compound & symmetry & system & functional & remark & overall reaction energy, normalized per atom removed [eV] \\
\hline
amorphous Al₂O₃ (7.2 F nm⁻²) & - & reaction Al* + 3 F* + 2 Al(CH3)3(g) → Al vacancy + 3 AlF(CH3)2(g) at a top Al atom (originally bonded to 2 O and 2 F), 1.11 nm² cell & RPBE//r2SCAN+rVV10 & r2SCAN+rVV10 missed its lab check on which materials etch; one patch of a glass that a learned potential made; the surface is metastable, as it has a lower form & 1.18 \\
crystalline AlF₃ & R-3c & etch reaction AlF3(s) + CH4(g) → AlF2(CH3)(g) + HF(g) & HSE06-D3(BJ)//r2SCAN+rVV10 & only r2SCAN+rVV10 has a lab check's verdict & 4.77 \\
chlorinated m-HfO₂(1̄11), Cl areal density 9.2 × 10¹⁴ cm⁻² & - & reaction Hf* + 4 Cl* + 4 CH4(g) → Hf vacancy + Hf(CH3)4(g) + 4 HCl(g) at a top Hf atom (originally bonded to 4 O and 3 Cl), 1.31 nm² cell & HSE06-D3(BJ)//r2SCAN+rVV10 & r2SCAN+rVV10 missed its lab check on which materials etch; includes the strain of a crowded layer; may include a rearrangement of the surface & 10.73 \\
fluorinated (1̄11)-oriented slab of monoclinic ZrO₂ with 18.0 × 10¹⁴ fluorine atoms per cm² & - & reaction Zr* + 4 F* + 2 CO(g) → Zr vacancy + ZrF4(CO)2(g) at a top Zr atom (originally bonded to already come out onto the surface, 6.4 Å from its site, and has 6 F), in a rebuilt form of the surface, 1.33 nm² cell & r2SCAN+rVV10 & not checked against measurements; the surface has many rebuilt forms, and lower ones may exist; the surface is metastable, as it has a lower form & 1.91 \\
crystalline LaF₃ & P-3c1 & etch reaction LaF3(s) + 2 HBr(g) → LaFBr2(g) + 2 HF(g) & rev-vdW-DF2//r2SCAN+rVV10 & only r2SCAN+rVV10 has a lab check's verdict & 4.02 \\
HfF4(100) & - & reaction Hf* + 4 F* + 4 H2(g) → Hf vacancy + HfH4(g) + 4 HF(g) at a top Hf atom (originally bonded to 6 F), 1.52 nm² cell & RPBE//r2SCAN+rVV10 & r2SCAN+rVV10 missed its lab check on which materials etch & 9.74 \\